First-principles data

Crystal; Space group; Method; Result
La6CTe5; No. 12; r2SCAN+rVV10; "mean net atomic charge of La from Bader analysis 1.51 e; mean net atomic charge of C from Bader analysis -2.19 e; mean net atomic charge of Te from Bader analysis -1.37 e"
C12H8S4; No. 2; r2SCAN+rVV10; "energy above hull (E_hull) 177 meV/atom; atomization energy per atom 5.08 eV/atom; density 1.68 g cm⁻³"